| compound | space group | system | method | remark | effective mass of electrons [m₀] |
|---|---|---|---|---|---|
| Sc4GaN5 | C2/m | - | r²SCAN+rVV10 | - | 0.33 |
| Cs2PtC2 | P-3m1 | - | r²SCAN+rVV10 | - | 0.32 |
| ScInGa2O6 | R3 | (0001) in-plane biaxial strain of -0.75% | r2SCAN meta-GGA | - | 0.31 |
| demicheleite-(Br) (BiSBr) | Pnma | -1% biaxial strain in the (010) plane | PBE+D3(BJ) | - | 0.38 |
| ordered In0.5Al0.5N | P3m1 | under uniaxial strain of +2.25% in the [1-100] direction | GGA-PBEsol | - | 0.14 |
| La3YO6 | Pm | (001) in-plane biaxial strain of -1% | r2SCAN meta-GGA | - | 1.23 |
| GeBi2Te4 | R-3m | (0001) in-plane biaxial strain of +2% | DFT-LDA | - | 0.12 |
| ordered In0.8Ga0.2P | Imm2 | - | r2SCAN meta-GGA | - | 0.09 |
| ordered Sn0.75Si0.25O2 | Pmmm | (010) in-plane biaxial strain of +2% | AM05 | - | 0.17 |
| Zn2SnGeN4 | Pc | -1.5% biaxial strain in the (010) plane | GGA-PBE | - | 0.10 |
| ordered SnS0.75Se0.25 | Imm2 | at the lattice parameters of Pb4S3Se | rev-vdW-DF2 | doubtful | 0.17 |
| ordered Al0.5In0.5GaO3 | P-3m1 | (10-10) in-plane biaxial strain of +0.75% | GGA-PBE | - | 0.23 |
| ScBi2FeO6 | R3 | - | GGA-PBEsol | doubtful | 3.46 |
| ordered InP0.875As0.125 | Fmm2 | - | GGA-PBEsol | - | 0.04 |
| double perovskite Cs2AgInF6 | Fm-3m | under uniaxial strain of -3% in the [001] direction | GGA-PBE | - | 0.44 |
| GaAlSe3 | Cm | - | PBE+D3 | - | 0.18 |